According to rev-vdW-DF2, the reaction Mo(CH3C(O)CHC(CH2)O)* → Mo* + CH3C(O)CHC(CH2)O* on Mo(111) (remark: the barrier may be far too high, as the path may not begin at the reactant's lowest pose) has a Mo-C distance in the transition state (breaking bond) of 2.78 Å, a magnitude of the transition state's imaginary frequency (rigid slab) of 52 cm-1, a net Bader charge on the adsorbate in the transition state of -1.79 e and a zero-point correction to the forward barrier of -0.01 eV.